First-principles data

[RPBE] SiGe [P3m1]: calculated VBM–CBM gap = 0.2 eV [measured: Si0.5Ge0.5 (alloy, amorphous): optical gap = 1.43 eV (film, hydrogenated a-Si,Ge:H, about 50 at.% Ge, magnetron sputtered, Tauc plot)]
[GW (G₀W₀@PBE)] Ge₄SSe₂Te [Pm], +3.38% shear deformation between [100] and [010]: calculated VBM–CBM gap = 0.8 eV